DFT results

Q: What does r²SCAN give for monoclinic GaTaO4 (C2/m, No. 12)?
A: The rms displacement along one axis at 0 K (Ga) is 0.036 Å, the rms displacement along one axis at 0 K (Ta) is 0.026 Å and the rms displacement along one axis at 0 K (O) is 0.055 Å.

Task: estimate the r²SCAN result for orthorhombic CaYO(BO3) (Pnma, No. 62).
Answer: vibrational free energy (50 K) 83 meV/atom, vibrational free energy (100 K) 82 meV/atom, vibrational free energy (200 K) 75 meV/atom, vibrational free energy (298 K) 60 meV/atom, vibrational free energy (600 K) -17 meV/atom and vibrational free energy (1000 K) -172 meV/atom

Task: estimate the r2SCAN+U result for ilmenite NiTiO3 (at 600 kelvin).
Answer: median free path (heat carriers) 26 nm, median speed (heat carriers) 4.1 km/s and median lifetime (heat carriers) 4.9 ps

Q: What does r2SCAN + SOC give for holes in triclinic Bi4Nb2O11 (P-1, No. 2) (remark: The holes are so heavy that they may hop rather than move in bands, which the calculation assumes)?
A: The highest power factor over relaxation time (300 K) is 7.9 ×10¹⁰ W/(m K² s), the highest power factor over relaxation time (600 K) is 10 ×10¹⁰ W/(m K² s) and the highest power factor over relaxation time (900 K) is 10 ×10¹⁰ W/(m K² s).

Task: estimate the r2SCAN+U result for cubic Cr3B7O13Br (at 600 kelvin).
Answer: cubic forces at classical thermal displacements percent of harmonic 14, four phonon percent of heat carrying phonons scattering 12 and tunnelling percent of conductivity 39

Q: What does r2SCAN+U+rVV10 give for monoclinic MnPdO4 (C2/m, No. 12) (at 600 kelvin)?
A: The lattice thermal conductivity (a) is 18 W/(m K), the lattice thermal conductivity (b) is 83 W/(m K) and the lattice thermal conductivity (c) is 63 W/(m K).

Q: What does r2SCAN+rVV10 give for AlSe (P63/mmc)?
A: The volume is 25.0 Å³ per atom.

Q: What does r2SCAN+U and HSE06 give for V2O3 (P-1)?
A: The static dielectric constant is 12.9.